transition-state theory on ωB97M(2)//PBE0-D3(BJ) predicts that the gas-phase reaction Mg(NMe2)2 → MgH(NMe2) + MeN=CH2 (remark: not checked against measurements; the saddle lies below the separated products) has a log10 k∞ (s⁻¹) at 200 °C of -0.5, a log10 k∞ (s⁻¹) at 300 °C of 2.0 and a log10 k∞ (s⁻¹) at 400 °C of 3.8.

transition-state theory on ωB97M(2)//PBE0-D3(BJ) gives the gas-phase reaction Mo(OiPr)5 → MoH(OiPr)4 + Me2CO (remark: not checked against measurements; the saddle lies below the separated products) a log10 k∞ (s⁻¹) at 200 °C of -4.6, a log10 k∞ (s⁻¹) at 300 °C of -1.5 and a log10 k∞ (s⁻¹) at 400 °C of 0.7.

transition-state theory on CCSD(T)//PBE0-D3(BJ) gives the gas-phase reaction P(OiPr)3 → PH(OiPr)2 + Me2CO (remark: not checked against measurements) a log10 k∞ (s⁻¹) at 200 °C of -16.0, a log10 k∞ (s⁻¹) at 300 °C of -10.9 and a log10 k∞ (s⁻¹) at 400 °C of -7.3.

transition-state theory on CCSD(T)//PBE0-D3(BJ) gives the gas-phase reaction WHBr4 → WBr3 + HBr (remark: not checked against measurements; the program warned about an electronic state; the products need a change of spin) a log10 k∞ (s⁻¹) at 200 °C of -7.4, a log10 k∞ (s⁻¹) at 300 °C of -3.6 and a log10 k∞ (s⁻¹) at 400 °C of -1.0.